Calculated properties

monoclinic HfO2, Os(Hf) defect, spin-polarized, total moment 3 μB at charge state +1 and 2 μB at charge state 0 by DD-r²SCAN (remark: such values missed their lab check) -> emission width at 0 K (electron capture at charge +1) 0.52 eV
α-quartz SiO2, K(i) defect, N↑ − N↓ equivalent to 1 μB at q = 0 and 0 μB at q = -1, higher-lying local minimum at q = -1 by DD-r²SCAN (remark: one charge is never the lowest (negative U); such values missed their lab check) -> emission width at 0 K (hole capture at charge -1) 0.71 eV
GaN, (Si(Ga)–V(N)) defect complex, spin-polarized, total moment 1 μB at charge state +1 and 0 μB at charge state 0 by HSE06 (remark: the pair isn't bound at some charges; such values missed their lab check) -> emission width at 0 K (hole capture at charge 0) 0.39 eV
beta-Si3N4, Ta(Si) defect, spin-polarized, total moment 0 μB at charge state -1 and 1 μB at charge state -2 by HSE06 (remark: the spin is unsure; such values missed their lab check) -> emission width at 0 K (hole capture at charge -2) 0.52 eV